Simulation summary

Calculations on ScO(OH) → ScO + OH (gas phase) with B2GP-PLYP-D3(BJ)//ωB97X-D3(BJ) (remark: not checked against measurements) yield a 0 K bond dissociation energy of 4.67 eV.
Calculations on dimethylbis(methylcyclopentadienyl)hafnium adsorbed on SiOCH model surface of methylated a-SiO₂ (2.8 Si-CH₃/nm², 1.4 OH/nm²) (1.45 nm² cell, gas at 10 Pa) with transition-state theory on ωB97M-V//r²SCAN+rVV10 (remark: not checked against measurements; one patch of a glass that a learned potential made; the slab may have a lower form) yield a log10(θ) at adsorption-desorption equilibrium for the intact molecule, 250 °C, reactions ignored of -6.2.
With RPBE + Boltzmann transport, we obtain for CsCl-type GaRu (remark: the same calculation in r2SCAN missed its lab check) a phonon-limited electrical resistivity at 295 K of 13.2 μΩ·cm, a phonon-limited electrical resistivity at 373 K of 16.8 μΩ·cm and a phonon-limited electrical resistivity at 673 K of 29.7 μΩ·cm.
Calculations on a surface O atom (bonded to 2 Ga, and to B of the adsorbate; 0.4 Å below the adsorbate-free surface's top heavy atom) beside intact adsorbed BCl3 on bare a-InGaZnO₄ surface (coverage 0.86 per nm²) with r²SCAN+rVV10 (remark: one small patch, and a learned potential made the glass; partly dissociated, with a bond stretched by over 18%; at best metastable, as a reacted form is lower) yield an O-Ga bond length (min) of 1.88 Å, a largest bonded O–Ga distance of 2.04 Å and an O–B bond length to the adsorbate of 1.41 Å.
With RPBE//r²SCAN+rVV10, we obtain for the etch step *Ni + *OH + HBr(g) → *Ni-Br + H2O(g) (HBr turning OH into H2O; once the site has reacted with 1 HBr) on clean NiO(100) surface (1.38 nm² cell) (remark: not checked against measurements; includes a rearrangement after desorption; no Hubbard U) a ΔE_des of the gaseous product of -0.68 eV.
Calculations on N incorporated on the O sublattice (NO) in monoclinic HfO₂ (P2₁/c, #14) (on the O site with 3 Hf neighbours at a mean 2.08 Å, net spin 0 μB at charge +3 and 1 μB at charge +2, in a metastable form at charge +3) with DD-r²SCAN (remark: one charge is never the lowest (negative U); a lower electronic state was found; the host also self-traps holes; such values missed their lab check) yield a vertical optical ionization energy, hole to the valence band, initial charge state +3 of 2.21 eV.
Calculations on the aqueous equilibrium [MoO3(OH)]⁻ + C2H4O2 ⇌ [MoO3(C2H3O2)]⁻ + H2O (ligand, in any protonation state: acetate) with LC-ωPBE-D3(BJ)/SMD//B3LYP-D4 with no outer waters (remark: not checked against measurements, and ωB97M-V/SMD's mean absolute error on binding constants is 8.1 log units) yield a logarithm of the equilibrium constant (log_10 K) at 25 °C of -1.7.
With HSE06, we obtain for C on N's site next to a vacancy of O in Si2N2O (Cmc21) (charge +2, spin 1/2, about C1 symmetry, nucleus: Si with 1 O at 1.62 Å, 2 N at 1.71 to 1.75 Å and 1 C at 1.80 Å, 1.8 Å from the atom with the most spin) (remark: the isotropic part lacks core polarization) a ²⁹Si a_iso of 38.6 MHz and a ²⁹Si anisotropic HFCC A_aniso (A∥ = A_iso + 2A_aniso) of -1.21 MHz.